DFT results

BaN3Cl (P21/m) by HSE06 hybrid DFT -> mean nearest-neighbour (NN) distance of chlorine for a coordination number of 16 3.461 Å